Calculated properties

1. CoNi3Zn [P21/m]: r2SCAN average Co Bader charge 0.13 e, average Ni Bader charge -0.13 e, average Zn Bader charge 0.26 e
2. Rb3NaAg2Sb2 [Pm]: r²SCAN+rVV10 main component Vzz of the EFG tensor at Na 0.51 ×10²¹ V/m², Na quadrupolar asymmetry parameter ηQ 0.02, Na quadrupolar coupling magnitude 1.29 MHz, position of the highest-frequency peak in the sodium NQR spectrum 0.647 MHz, main component Vzz of the EFG tensor at Ag -18.8 ×10²¹ V/m², Ag quadrupolar asymmetry parameter ηQ 0.21